| formula | space group | method | result |
|---|---|---|---|
| hexagonal Ga5InSr5 | P-6m2 | r²SCAN | closest Ga–Ga contact distance 2.67 angstrom; d_NN(Sr–Ga) 3.29 angstrom; d_NN(Sr–In) 3.35 angstrom |
| monoclinic PtY4Se2S | P2/m | r²SCAN | d_NN(Y–Pt) 2.77 angstrom; d_NN(Y–S) 2.81 angstrom; d_NN(Y–Se) 2.92 angstrom |
| tetragonal GaFe2Si | P4/mmm | r²SCAN | formation energy from the elements -0.06 eV atom⁻¹ |
| monoclinic VMgP2O7 | P21/c | r²SCAN+U | formation energy from the elements -2.67 eV atom⁻¹ |